Calculated properties

* SrGeF6 [Fm-3m]: DFT (PBEsol) (remark: doubtful) hole mass (harmonic mean over directions) 6.340 m_e